Q: What does ωB97M-V//ωB97X-D3(BJ) give for the gas-phase dissociation Cr(CO)4(CNMe) → Cr(CO)4 + CNMe (CNMe: methyl isocyanide) (remark: not checked against measurements)?
A: The bond dissociation energy (BDE) at 0 K is 1.72 eV.

Task: estimate the PBE0-D3(BJ)//ωB97X-D3(BJ) result for the gas-phase dissociation PH2(hmds) → PH(hmds) + H (hmds: bis(trimethylsilyl)amido) (remark: not checked against measurements).
Answer: bond dissociation energy (BDE) at 0 K 3.03 eV

Q: What does ωB97M-V//ωB97X-D3(BJ) give for the gas-phase dissociation AsMe2(NEt2) → AsMe(NEt2) + CH3 (remark: not checked against measurements)?
A: The bond dissociation energy (BDE) at 0 K is 2.59 eV.

Q: What does r²SCAN-D4//ωB97X-D3(BJ) give for the gas-phase dissociation Ni(OH)(dmamp) → Ni(dmamp) + OH (dmamp: 1-dimethylamino-2-methyl-2-propoxo) (remark: not checked against measurements)?
A: The bond dissociation energy (BDE) at 0 K is 4.34 eV.

Task: estimate the CCSD(T)//ωB97X-D3(BJ) result for the gas-phase dissociation SiF2(OtBu) → SiF(OtBu) + F (remark: not checked against measurements).
Answer: bond dissociation energy (BDE) at 0 K 4.51 eV

Q: What does CCSD(T)//ωB97X-D3(BJ) give for the gas-phase dissociation SiMe3(NHtBu) → SiMe3 + NHtBu (remark: not checked against measurements)?
A: The bond dissociation energy (BDE) at 0 K is 4.41 eV.

Q: What does B2GP-PLYP-D3(BJ)//ωB97X-D3(BJ) give for the gas-phase dissociation W(CO)4(NCMe) → W(CO)4 + MeCN (NCMe: acetonitrile) (remark: not checked against measurements)?
A: The bond dissociation energy (BDE) at 0 K is 1.66 eV.

Q: What does CCSD(T)//ωB97X-D3(BJ) give for the gas-phase dissociation InCl3(NCMe) → InCl3 + MeCN (NCMe: acetonitrile) (remark: not checked against measurements)?
A: The bond dissociation energy (BDE) at 0 K is 0.95 eV.

Task: estimate the ωB97M-V//ωB97X-D3(BJ) result for the gas-phase dissociation BMe2(acac) → BMe(acac) + CH3 (acac: acetylacetonato) (remark: not checked against measurements).
Answer: bond dissociation energy (BDE) at 0 K 2.31 eV

Q: What does CCSD(T)//ωB97X-D3(BJ) give for gas-phase decomplexation of pyridine from BCl₃(py) (py: pyridine) (remark: not checked against measurements)?
A: The bond dissociation energy (BDE) at 0 K is 1.18 eV.

Q: What does r²SCAN-D4//ωB97X-D3(BJ) give for the gas-phase dissociation AsMe2(OSiMe3) → AsMe2 + OSiMe3 (remark: not checked against measurements)?
A: The bond dissociation energy (BDE) at 0 K is 3.53 eV.

Task: estimate the CCSD(T)//ωB97X-D3(BJ) result for the vapor-phase elimination of atomic Cl from NbCl₅(OH₂) to give NbCl₄(OH₂) (remark: not checked against measurements).
Answer: bond dissociation energy (BDE) at 0 K 2.88 eV